Calculated properties

PET-MAD predicts that the (001) surface of CeIr3B (Cm) has an adsorption energy of whole N2 by a learned potential, which relaxed the structures of -1.32 eV.